DFT results

vdW-DF run on MgCd2Sn2Se5 in Cm, neutral missing Sn atom (site 2 of 2), 30-atom supercell, referenced to the pure elements (remark: doubtful: it includes the strain energy of another functional's geometry) finished: E_form = 0.57 eV
HSE06 hybrid DFT run on Zr3GeO8 in Fmm2, P at the O position (3-fold site), site fraction 1/16 finished: ΔE_sub = 8.01 eV